- Ga4AlAs4Sb (space group Imm2), (100) face, t_film = 8.3 Å: DFT-PBEsol ionization energy 4.7 eV
- GeSiN2O (space group Cc), (010) face, t_film = 11.4 Å: DFT-PBE calculated band gap 2.4 eV
- cubic Ag2O (space group Pn-3m), (111) surface, 8.1 Å film: DFT-HSE06 calculated band gap 1.6 eV; vs experiment: bulk Ag2O (Pn-3m): band gap 1.4 eV
- HfSnTe3S (space group Pm): PBE+D3(BJ) volume 29 Å³/atom
- MgZn3O4 (magnesium zinc oxide) (space group Cm), (010) face, t_film = 6.5 Å: PBE0@PBE electron affinity 3.5 eV
- HfTi2Nb3C5N (space group Cm): MACE-MPA-0 (machine-learned potential) shear modulus (Hill average) 177.1 GPa, Young's modulus (Hill average) 441.3 GPa, highest zone-centre vibration of the computed cell 710.2 cm⁻¹
- 4H-silver, (10-10) face, t_film = 4.9 Å: MACE-MPA-0 (machine-learned potential) surface energy 0.7 J/m2; vs experiment: Ag (Fm-3m): mean surface energy 1.14 J/m² (crystal-vapor)
- FeSi-type ruthenium monosilicide (space group P2_13), (001) face, t_film = 7.0 Å: DFT (LDA) surface energy 2.6 J/m2
- scheelite-type calcium selenate, H on the O site, 1 out of 16: DFT-PBE net spin moment of the cell 1 μB, largest spin moment on one atom 0.572 μB
- fluorite-type cobalt disilicide, (111) face, t_film = 18.3 Å: DFT-PBEsol density of states within about 0.2 eV of the Fermi level 0.470 states/eV per atom
- KCd4P3 (potassium cadmium phosphide) (space group R-3m), neutral K vacancy, in-plane strain: -3% biaxial, plane: (0001), cell size: 32 atoms, μi = μi(pure element): r²SCAN+D3(BJ) (remark: doubtful: it includes the strain energy of another functional's geometry) formation energy 2.4 eV
- CdCl2, In substituting for Cd in a sheet, 8.33% In: DFT-PBEsol calculated widest gap near the Fermi level 2.622 eV, calculated gap between filled and empty levels 0.280 eV